HSE predicts that the point defect Fᵢ in monoclinic gallia (remark: the guest may have taken a host atom's site) has a distance from the F atom to its nearest neighbour, Ga (charge +3) of 1.96 Å, a distance from the F atom to its nearest neighbour, Ga (charge +2) of 1.94 Å and a distance from the F atom to its nearest neighbour, Ga (charge +1) of 1.94 Å.